InGaP2(112) [zincblende (110)] on a BaSnO3(110) substrate, fit 3 / r2SCAN+rVV10 / W_sep 1.37 J/m^2 / minimum interfacial distance 1.94 Å / interface dipole (ID) 0.989 eV
Bi(0001) on Mg-ended KMgF3(001) (cubic perovskite structure) / r2SCAN+rVV10 (remark: this method failed a lab check: a work of adhesion's change between two substrates) / W_sep 0.230 J/m^2 / work of adhesion Wad (at most 2γ_metal) 0.235 J/m^2 / Young contact angle θY 104 °
ZrIr3(110) on a Bi2O2Se(103) substrate / r2SCAN+rVV10 (remark: this method failed a lab check: work of separation) / W_sep 2.37 J/m^2
NaCl(100) deposited on Ge(100), fit 3 / r2SCAN+rVV10 with HSE06 band edges / valence band offset of the film with respect to the substrate -4.01 eV / conduction band offset of the film with respect to the substrate 2.00 eV
Ta5Si3(110) on an InAs(110) substrate / r2SCAN+rVV10 (remark: this method failed a lab check: work of separation) / W_sep 2.37 J/m^2
LaSeF(10-10) deposited on monoclinic HfO2(111) / r2SCAN+rVV10 with HSE06 band edges / valence band offset of the film with respect to the substrate 2.33 eV / conduction band offset of the film with respect to the substrate -0.892 eV
ScGe(111) on a GdScO3(100) substrate, fit 2 / r2SCAN+rVV10 / minimum interfacial distance 2.00 Å / interface dipole (ID) 1.27 eV
AlAs/Al0.25Ga0.75As0.5625Sb0.4375 interface, pseudomorphic on GaAs(001) / HSE06 with spin–orbit coupling / conduction band offset of the second layer with respect to the first layer 0.242 eV / valence band offset of the first layer with respect to the second layer -1.09 eV / calculated Eg(first layer) 1.97 eV / calculated Eg(second layer) 1.13 eV
Mg2GeO4(110) on a cubic SrZrO3(110) substrate / r2SCAN+rVV10 / W_sep 3.22 J/m^2 / minimum interfacial distance 1.78 Å / interface dipole (ID) 1.15 eV
R-3m RbLaS2(10-14) on I-42d CuPN2(101) / r2SCAN+rVV10 with HSE06 band edges / valence band offset of the film with respect to the substrate 0.0906 eV / conduction band offset of the film with respect to the substrate 0.230 eV
CoAl(110) on LiCl(001) (rock salt type) / r2SCAN+rVV10 (remark: this method failed a lab check: a work of adhesion's change between two substrates) / W_sep 0.260 J/m^2 / work of adhesion Wad (at most 2γ_metal) 0.257 J/m^2 / Young contact angle θY 155 °
In0.375Al0.5Ga0.125As/In0.375Ga0.625As on InP(001) / HSE06 with spin–orbit coupling / conduction band offset of the second layer with respect to the first layer -0.497 eV / valence band offset of the first layer with respect to the second layer -0.277 eV / calculated Eg(first layer) 1.38 eV / calculated Eg(second layer) 0.602 eV
PrB6(111) on a BaNb7O9(001) substrate / r2SCAN+rVV10 / W_sep 0.994 J/m^2 / minimum interfacial distance 2.39 Å / V_CPD 1.10 eV
Ga2CuAgSe4 (I-4) / DFT (r2SCAN) / rigidity modulus 24 GPa / E 64 GPa
cementite-type tricobalt carbide / DFT (r2SCAN) / D_calc 8.69 g/cm^3 / energy above the lowest-energy combination of other phases 234 meV atom⁻¹ / cohesive energy per atom 5.21 eV per atom / N(EF) 0.82 per eV per atom [expt.: density = 8.4 g/cm³]
HfRu(100) on a WS2(0001) substrate / r2SCAN+rVV10 (remark: this method failed a lab check: work of separation) / W_sep 1.85 J/m^2
P42/mnm TaO2(100) on R-3m MgCN2(01-12) / r2SCAN+rVV10 (remark: this method failed a lab check: work of separation) / W_sep 1.18 J/m^2
Pnnm RuP2(010) on P42/mnm SnO2(100) / r2SCAN+rVV10 with HSE06 band edges / valence band offset of the film with respect to the substrate 2.05 eV / conduction band offset of the film with respect to the substrate 0.247 eV
NbPd3(001)/Cu3NbSe4(110) interface, fit 2 / r2SCAN+rVV10 with HSE06 band edges (remark: this method failed a lab check: a barrier's change between two metals on one substrate) / Schottky barrier to the conduction band 0.828 eV / Schottky barrier to the valence band 1.32 eV
GaY4N3 (P6_3/mmc) / DFT (r2SCAN) / rigidity modulus 84 GPa / E 206 GPa
W2C(101) on a RbDyO2(0001) substrate / r2SCAN+rVV10 / minimum interfacial distance 3.52 Å / interface dipole (ID) 3.04 eV
Pm-3m KZnF3(110) on Fd-3m Ge(110), fit 2 / r2SCAN+rVV10 with HSE06 band edges / valence band offset of the film with respect to the substrate -4.71 eV / conduction band offset of the film with respect to the substrate 0.993 eV
TaHfN3 (Pnma) / DFT (r2SCAN) / bulk elastic modulus 277 GPa
InGaP2(001) [zincblende (100)] on a cubic C(100) substrate / r2SCAN+rVV10 / minimum interfacial distance 1.90 Å
R-3m Bi2Te3(0001) on Fm-3m KCl(100) / r2SCAN+rVV10 / W_sep 0.184 J/m^2 / minimum interfacial distance 3.65 Å / interface dipole (ID) 0.292 eV
Fm-3m Al(100) on P-4m2 CdZnTe2(001) [zincblende (100)] / r2SCAN+rVV10 / minimum interfacial distance 2.61 Å / interface dipole (ID) -0.164 eV
CuBS2(101) deposited on CaTiO3(100) / r2SCAN+rVV10 with HSE06 band edges / valence band offset of the film with respect to the substrate 2.71 eV / conduction band offset of the film with respect to the substrate 1.52 eV
Cu2GeTe3(101) on an InSe(0001) (P-6m2) substrate / r2SCAN+rVV10 / minimum interfacial distance 2.43 Å / interface dipole (ID) 0.145 eV
AlB2-type YSi2(11-20) on a Ge(111) substrate / r2SCAN+rVV10 (remark: this method failed a lab check: work of separation) / W_sep 1.44 J/m^2
GaAs(100) on a Sr2Si(001) substrate / r2SCAN+rVV10 / W_sep 1.37 J/m^2 / minimum interfacial distance 2.37 Å / interface dipole (ID) 2.00 eV
CaO2(001) deposited on AgI(100) / r2SCAN+rVV10 with HSE06 band edges / valence band offset of the film with respect to the substrate -0.572 eV / conduction band offset of the film with respect to the substrate 2.26 eV
Zn6Hf6N(100) surface (Fd-3m) / DFT (r2SCAN) / vacuum work function 4.2 eV